{"compound": "gaseous NF2Br⁺", "system": "doublet, cation of: bromodifluoroamine", "method": "ωB97X-D3(BJ)", "Hirshfeld charge of the nitrogen atom [e]": 0.24, "Hirshfeld charge per F atom [e]": 0.13, "Hirshfeld charge of the bromine atom [e]": 0.50, "N Hirshfeld spin population": 0.53, "Hirshfeld spin population per F atom": 0.12, "Br Hirshfeld spin population": 0.23}
{"compound": "gaseous NBr2⁺", "system": "singlet, cation of: nitrogen dibromide", "method": "ωB97X-D3(BJ)", "Hirshfeld charge of the nitrogen atom [e]": 0.03, "Hirshfeld charge per Br atom [e]": 0.49}
{"compound": "gaseous NBr3", "system": "name: nitrogen tribromide", "method": "ωB97X-D3(BJ)", "Hirshfeld charge of the nitrogen atom [e]": -0.13, "Hirshfeld charge per Br atom [e]": 0.04}
{"compound": "gaseous NCl2", "system": "name: nitrogen dichloride", "method": "ωB97X-D3(BJ)", "Hirshfeld charge of the nitrogen atom [e]": -0.09, "Hirshfeld charge per Cl atom [e]": 0.04, "N Hirshfeld spin population": 0.69, "Hirshfeld spin population per Cl atom": 0.16}
{"compound": "gaseous NBr2", "system": "name: nitrogen dibromide", "method": "ωB97X-D3(BJ)", "Hirshfeld charge of the nitrogen atom [e]": -0.13, "Hirshfeld charge per Br atom [e]": 0.06, "N Hirshfeld spin population": 0.72, "Hirshfeld spin population per Br atom": 0.14}
{"compound": "gaseous NCl3⁻", "system": "doublet, much stretched, anion of: nitrogen trichloride", "method": "ωB97X-D3(BJ)", "Hirshfeld charge of the nitrogen atom [e]": -0.13, "minimum Hirshfeld atomic charge q(Cl) [e]": -0.71, "highest q_Hirshfeld among the Cl atoms [e]": -0.08, "N Hirshfeld spin population": 0.63, "minimum Hirshfeld atomic spin population ρ_s(Cl)": 0.09, "highest Hirshfeld spin population among the chlorine atoms": 0.20}
{"compound": "gaseous NI3", "system": "name: nitrogen triiodide", "method": "ωB97X-D3(BJ)", "Hirshfeld charge of the nitrogen atom [e]": -0.23, "Hirshfeld charge per I atom [e]": 0.08}
{"compound": "gaseous NFCl", "system": "name: chlorofluoronitrogen", "method": "ωB97X-D3(BJ)", "Hirshfeld charge of the nitrogen atom [e]": -0.01, "Hirshfeld charge of the fluorine atom [e]": -0.04, "Hirshfeld charge of the chlorine atom [e]": 0.05, "N Hirshfeld spin population": 0.73, "F Hirshfeld spin population": 0.12, "Cl Hirshfeld spin population": 0.15}
{"compound": "gaseous NCl", "system": "name: nitrogen monochloride", "method": "ωB97X-D3(BJ)", "Hirshfeld charge of the nitrogen atom [e]": -0.10, "Hirshfeld charge of the chlorine atom [e]": 0.10, "N Hirshfeld spin population": 1.56, "Cl Hirshfeld spin population": 0.44}
{"compound": "gaseous NI3⁺", "system": "doublet, cation of: nitrogen triiodide", "method": "ωB97X-D3(BJ)", "Hirshfeld charge of the nitrogen atom [e]": -0.14, "Hirshfeld charge per I atom [e]": 0.38, "N Hirshfeld spin population": 0.50, "Hirshfeld spin population per I atom": 0.17}
{"compound": "gaseous N(OH)⁻", "system": "doublet, anion of: hydroxonitrogen", "method": "ωB97X-D3(BJ)", "remark": "more diffuse functions might bind the anion more; the ion is at best metastable", "Hirshfeld charge of the nitrogen atom [e]": -0.75, "Hirshfeld charge on the hydroxyl group [e]": -0.25, "N Hirshfeld spin population": 0.86, "Hirshfeld fragment spin population ρ_spin of the hydroxo ligand": 0.14}
{"compound": "gaseous NFBr2⁺", "system": "doublet, cation of: dibromofluoroamine", "method": "ωB97X-D3(BJ)", "Hirshfeld charge of the nitrogen atom [e]": 0.09, "Hirshfeld charge of the fluorine atom [e]": 0.09, "Hirshfeld charge per Br atom [e]": 0.41, "N Hirshfeld spin population": 0.53, "F Hirshfeld spin population": 0.10, "Hirshfeld spin population per Br atom": 0.19}
{"compound": "gaseous NF2Br⁻", "system": "doublet, in loosely held pieces, anion of: bromodifluoroamine", "method": "ωB97X-D3(BJ)", "Hirshfeld charge of the nitrogen atom [e]": 0.03, "Hirshfeld charge per F atom [e]": -0.07, "Hirshfeld charge of the bromine atom [e]": -0.88, "N Hirshfeld spin population": 0.74, "Hirshfeld spin population per F atom": 0.10, "Br Hirshfeld spin population": 0.06}
{"compound": "gaseous BrNO⁺", "system": "doublet, cation of: nitrosyl bromide", "method": "ωB97X-D3(BJ)", "Hirshfeld charge of the nitrogen atom [e]": 0.41, "Hirshfeld charge of the oxygen atom [e]": 0.32, "Hirshfeld charge of the bromine atom [e]": 0.26, "N Hirshfeld spin population": -0.01, "O Hirshfeld spin population": -0.02, "Br Hirshfeld spin population": 1.03}
{"compound": "gaseous ClNO⁺", "system": "doublet, in loosely held pieces, cation of: nitrosyl chloride", "method": "ωB97X-D3(BJ)", "Hirshfeld charge of the nitrogen atom [e]": 0.46, "Hirshfeld charge of the oxygen atom [e]": 0.35, "Hirshfeld charge of the chlorine atom [e]": 0.19, "N Hirshfeld spin population": 0.00, "O Hirshfeld spin population": -0.01, "Cl Hirshfeld spin population": 1.02}
{"compound": "gaseous NBr3⁻", "system": "doublet, anion of: nitrogen tribromide", "method": "ωB97X-D3(BJ)", "Hirshfeld charge of the nitrogen atom [e]": -0.18, "minimum Hirshfeld atomic charge q(Br) [e]": -0.60, "highest q_Hirshfeld among the Br atoms [e]": -0.11, "N Hirshfeld spin population": 0.57, "minimum Hirshfeld atomic spin population ρ_s(Br)": 0.05, "highest Hirshfeld spin population among the bromine atoms": 0.33}
{"compound": "gaseous NCl2⁻", "system": "triplet, in loosely held pieces, anion of: nitrogen dichloride", "method": "ωB97X-D3(BJ)", "Hirshfeld charge of the nitrogen atom [e]": -0.23, "minimum Hirshfeld atomic charge q(Cl) [e]": -0.87, "highest q_Hirshfeld among the Cl atoms [e]": 0.10, "N Hirshfeld spin population": 1.50, "minimum Hirshfeld atomic spin population ρ_s(Cl)": 0.01, "highest Hirshfeld spin population among the chlorine atoms": 0.49}
{"compound": "gaseous NO2⁻", "system": "singlet, anion of: nitrogen dioxide", "method": "ωB97X-D3(BJ)", "Hirshfeld charge of the nitrogen atom [e]": -0.14, "Hirshfeld charge per O atom [e]": -0.43}
{"compound": "gaseous HNO⁻", "system": "doublet, anion of: nitroxyl", "method": "ωB97X-D3(BJ)", "Hirshfeld charge of the nitrogen atom [e]": -0.48, "Hirshfeld charge of the oxygen atom [e]": -0.51, "Hirshfeld charge of the hydrogen atom [e]": -0.01, "N Hirshfeld spin population": 0.55, "O Hirshfeld spin population": 0.42, "H Hirshfeld spin population": 0.03}
{"compound": "gaseous FNO", "system": "name: nitrosyl fluoride", "method": "ωB97X-D3(BJ)", "Hirshfeld charge of the nitrogen atom [e]": 0.17, "Hirshfeld charge of the oxygen atom [e]": 0.00, "Hirshfeld charge of the fluorine atom [e]": -0.17}